formula & system & theory & remark & result \\
\hline
Mo(NH$_2$)Cl$_3$* → Mo(NH)Cl$_3$* + H* on the Mo/N-terminated β-Mo$_2$N(001) surface & - & harmonic transition-state theory on r²SCAN+rVV10//rev-vdW-DF2 & the same calculation in rev-vdW-DF2 missed its lab check on barriers; the program warned about an electronic state & log10 k$_b$ (s⁻¹ per site, unit coverages) at 300 °C 1.6 \\
the reaction Zn(C2H5)2F* + MoO2F* → MoO2(C2H5)F* + Zn(C2H5)F* on Mo(110) & - & harmonic transition-state theory on RPBE//rev-vdW-DF2 & the barrier may be far too high, as the path may not begin at the reactant's lowest pose; only an estimate, as no saddle converged & log10 k$_b$ (s⁻¹ per site, unit coverages) at 300 °C 7.1 \\
the reaction MoF6* + SiI3* → MoF5* + SiFI3* on Si-terminated tetragonal MoSi2(112) & - & harmonic transition-state theory on optB88-vdW//rev-vdW-DF2 & the same calculation in rev-vdW-DF2 missed its lab check on barriers; an adsorbate has partly split; only an estimate, as no saddle converged; further bonds break past the saddle & log10 k$_b$ (s⁻¹ per site, unit coverages) at 300 °C -5.9 \\
the reaction SiH2F* → SiHF* + H* on Ru(0001) & - & harmonic transition-state theory on optB88-vdW//rev-vdW-DF2 & the same calculation in rev-vdW-DF2 missed its lab check on barriers; a bond is so stretched that an adsorbate may be little more than its pieces & log10 k$_b$ (s⁻¹ per site, unit coverages) at 300 °C 11.5 \\
conversion of adsorbed Hf(NH$_2$)Br to adsorbed Hf(HBr)(NH) on the Hf/N-terminated HfN(100) surface & - & harmonic transition-state theory on optB88-vdW//rev-vdW-DF2 & the same calculation in rev-vdW-DF2 missed its lab check on barriers; the program warned about an electronic state; a pose with a barely broken bond is lower; probably too high; only an estimate, as no saddle converged & lg(k$_{rev}$/s⁻¹) at 300 °C 12.1 \\
the reaction SiI3OCH3* → SiI2OCH3* + I* on Si-terminated TaSi2(10-12) & - & harmonic transition-state theory on r²SCAN+rVV10//rev-vdW-DF2 & the same calculation in rev-vdW-DF2 missed its lab check on barriers; the surface itself rearranges & log10 k$_b$ (s⁻¹ per site, unit coverages) at 300 °C -5.4 \\
ALD surface step Si$_2$H$_6$* + Cl* → SiH$_3$SiH$_2$* + HCl* on Rh(111) with 6.0 nm⁻² of preadsorbed Cl & slab area 1.01 × 10⁻¹⁴ cm² per cell & harmonic transition-state theory on RPBE//rev-vdW-DF2 & a bond is so stretched that an adsorbate may be little more than its pieces; an adsorbed state may be short-lived; the path may rise further; only an estimate, as no saddle converged & log10 k$_b$ (s⁻¹ per site, unit coverages) at 300 °C -7.4 \\
bond cleavage in SiH$_2$Cl$_2$* giving SiHCl$_2$* + H* on Si-terminated C54-TiSi$_2$(111) after preadsorption of 8.8 Br atoms nm⁻² & slab area 1.36 × 10⁻¹⁴ cm² per cell & harmonic transition-state theory on optB88-vdW//rev-vdW-DF2 & the same calculation in rev-vdW-DF2 missed its lab check on clean surfaces' barriers; the surface itself rearranges; the layer rearranges into a higher form than its reference, and a lower one may exist; an adsorbed state may be short-lived; the layer has a lower arrangement that the search missed; counts from the reactant's rearranged layer; the top may be too high, as its layer is in a higher form than the reactant's; the search may have missed a lower arrangement of the layer; may include a further rebuilding of the surface; the layer is metastable & log10 k$_b$ (s⁻¹ per site, unit coverages) at 300 °C -0.2 \\